Calculated properties

According to DD-RSH-CAM, the point defect Ir_Al in yttrium aluminum garnet (Y3Al5O12) (at the 16a Wyckoff position with 6 O nearest neighbours, average distance 1.92 Å) (remark: spin-orbit coupling matters here, and is left out; less sure for a partly filled d or f shell; the carriers may be the host's own; a charge may not be stable; the host's gap may be too wide) has a charge-state transition level (3+/2+) referenced to the VBM of 1.16 eV, a charge-state transition level (3+/2+) under the CBM of 6.92 eV, a charge-state transition level (0/1-) referenced to the VBM of 6.90 eV, a charge-state transition level (0/1-) under the CBM of 1.18 eV, a charge-state transition level (1-/4-) referenced to the VBM of 7.18 eV and a charge-state transition level (1-/4-) under the CBM of 0.90 eV.

According to HSE, the point defect Ir_Ge in rutile GeO2 (P4_2/mnm) (net spin moment: 1 μB for charge 0, 0 μB for charge -1) has a charge-state transition level (0/1-) referenced to the VBM of 2.79 eV and a charge-state transition level (0/1-) under the CBM of 0.98 eV.

At the r2SCAN with HSE06 band edges level, Ti on Ge's site in diamond-cubic Ge (Fd-3m) (remark: an unsure finite-size correction; spin-orbit coupling matters here, and is left out; less sure for a partly filled d or f shell; this method missed its lab check) shows a charge-state transition level (0/1-) referenced to the VBM of 0.55 eV and a charge-state transition level (0/1-) under the CBM of 0.21 eV. When Ge (Fd-3m) is measured, the defect level above the valence band is 0.028 eV (for Ti, single acceptor 0/-, substitutional, corrected for Poole-Frenkel effect, DLTS) and the defect level above the valence band is 0.028 eV (for Ti, single acceptor, 0/-, substitutional, corrected for Poole-Frenkel effect, DLTS).

At the HISS level, the Zr_Si–V_Si complex in α-quartz SiO2 (net spin moment: 1 μB for charge +1, 0 μB for charge 0) (remark: this method missed its lab check) shows a charge-state transition level (1+/0) referenced to the VBM of 1.69 eV and a charge-state transition level (1+/0) under the CBM of 7.28 eV.